Computed values

At the Boltzmann equation in the hybrid HSE06 level, Lu<sub>3</sub>Cu<sub>6</sub>ScIn<sub>2</sub>O<sub>12</sub> (C2/m, monoclinic) (temperature: 300, grain: 50) shows a lattice thermal conductivity along the least conductive direction at 300 K (BTE, HSE06) of 12.23 W/m-K, an average phonon linewidth-to-frequency ratio at 300 K from the Boltzmann transport equation with HSE06 of 1.42 % and an isotropically averaged κ<sub>ph</sub> for 50 nm grains at 300 K at the HSE06 level of 4.4 W/m-K.
At the Boltzmann equation in the hybrid HSE06 level, Al<sub>2</sub>Ge<sub>2</sub>O<sub>7</sub> (P2/m, monoclinic) (temperature: 300) shows a lattice thermal conductivity along the least conductive direction at 300 K (BTE, HSE06) of 9.35 W/m-K, a highest-to-lowest directional ratio of lattice thermal conductivity κ<sub>l</sub> at 300 K obtained by solving the BTE with HSE06 of 3.49, an average phonon linewidth-to-frequency ratio at 300 K from the Boltzmann transport equation with HSE06 of 0.86 % and a fractional contribution of the wave-like channel to κ<sub>ph</sub> at T = 300 K (BTE, HSE06 force constants) of 4.71 %.